DFT results

LAK on r²SCAN geometries run on InGaZnO₄ (amorphous), Zn atom (bonded to 4 O; 3.91 Å from the defect) at an O vacancy (charge +2; the missing O was bonded to 2 Ga and 1 Zn; nearest metals Ga at 1.6 Å, Zn at 1.9 Å, Zn at 2.5 Å, Ga at 2.8 Å and Zn at 3.1 Å) (remark: such values missed their lab check; a learned potential made the glass; includes a lasting rearrangement of the glass) finished: electric quadrupole interaction constant C_Q(⁶⁷Zn) = -24.4 MHz
HSE06 on r²SCAN geometries run on amorphous In-Ga-Zn oxide (In:Ga:Zn = 1:1:4), Zn atom (bonded to 4 O at 1.91 to 2.06 Å), defect-free, quenched sample 2 (remark: such values missed their lab check; a learned potential made the glass) finished: electric quadrupole interaction constant C_Q(⁶⁷Zn) = 23.4 MHz
LAK on r²SCAN geometries run on amorphous In-Ga-Zn oxide (In:Ga:Zn = 1:3:2), Zn atom (bonded to 5 O; to 6 O without the defect; 2.10 Å from the defect) at an O vacancy holding two H (charge +2; as one H on metal and a hydroxyl; the missing O was bonded to 1 Ga and 3 Zn; nearest metals Ga at 1.7 Å, Zn at 2.1 Å, Zn at 2.2 Å, Zn at 2.7 Å and Ga at 3.0 Å) (remark: such values missed their lab check; a learned potential made the glass; includes a lasting rearrangement of the glass) finished: electric quadrupole interaction constant C_Q(⁶⁷Zn) = 18.3 MHz
HSE06 on r²SCAN geometries run on amorphous In-Ga-Zn-O (In:Ga:Zn = 5:1:6), Zn atom (bonded to 4 O; 3.49 Å from the defect) at interstitial H (charge +1; as a hydroxyl; nearest metals In at 2.6 Å, In at 2.6 Å, In at 2.7 Å, In at 2.8 Å and Zn at 3.5 Å) (remark: such values missed their lab check; a learned potential made the glass; includes a lasting rearrangement of the glass) finished: electric quadrupole interaction constant C_Q(⁶⁷Zn) = 21.2 MHz